Simulation summary

subsurface H migration toward the (0001) surface of Ru, the most weakly bound atom of an adsorbed layer of 15.7 H atoms/nm² (9 per cell), with the others left on the surface, from its most stable site 2.15 to 4.3 Å deep to that up to 2.15 Å deep
functional: BEEF-vdW on rescaled rev-vdW-DF2 geometries
remark: not checked against measurements; not the effective barrier, as the route passes a lower minimum that would trap the atom
energy of the saddle point relative to the starting site (without zero-point energy): 0.65 eV

outward transport of sulfur atoms at the PtSi (011) facet terminated by silicon, axes b < a < c, 1.3 S atoms/nm², from its most stable site 2.37 to 4.73 Å deep to that up to 2.37 Å deep
functional: RPBE on rescaled rev-vdW-DF2 geometries
remark: not checked against measurements; metastable, as a structure with a displaced host atom lies lower; the saddle leads to a state with a displaced host atom; not the effective barrier, as the route passes a lower minimum that would trap the atom
energy of the saddle point relative to the starting site (without zero-point energy): 0.44 eV